[PET-OMAD, Reuss's bound at 300 K (on a structure that the potential relaxed and DFT didn't)] BiCdLi [F-43m, cubic]: Reuss bulk modulus at 300 K by a learned potential = 33 GPa
[a learned potential, Reuss's bound at 300 K, on a structure that the potential relaxed and DFT didn't] AlGe2Ho2 [P4/mbm, tetragonal]: Reuss bulk modulus at 300 K by a learned potential = 79.8 GPa